Computed values

Q: What does r2SCAN meta-GGA give for monoclinic ordered Mg0.5Zn0.5Hf0.5Ti0.5N2 (P2/m) (remark: doubtful: the cell and its end members may not have kept one structure)?
A: The energy relative to the composition-weighted average of Mg2HfTiN4 and Zn2HfTiN4 in their P2/m forms is -9.719 meV/atom.